First-principles data

AgCuSe [Cmcm]
functional: hybrid DFT (HSE06)
computed electronic band gap: 0.68 eV

zinc monoselenide
functional: DD-RSH-CAM with spin-orbit coupling
computed electronic band gap: 2.96 eV
lab value: band gap = 2.67 eV (cubic, 300 K)

orthorhombic Ba2HoInSe5 [No. 36]
functional: hybrid DFT (HSE06)
remark: 4f levels left out
computed electronic band gap: 2.05 eV

monoclinic Cd2Cs2O3 [No. 14]
functional: r2SCANh
computed electronic band gap: 2.02 eV

cubic Cs4Se4Sn [No. 218]
functional: hybrid DFT (HSE06)
computed electronic band gap: 3.01 eV

tetragonal AgBeCuSiTe4 [No. 82]
functional: HSE06+D3
computed electronic band gap: 0.84 eV

triclinic GdNbO16Zr6 [No. 1]
functional: DFT (r2SCAN)
computed electronic band gap: 3.75 eV

monoclinic disodium ditungstate [No. 14]
functional: DFT (r2SCAN)
computed electronic band gap: 3.23 eV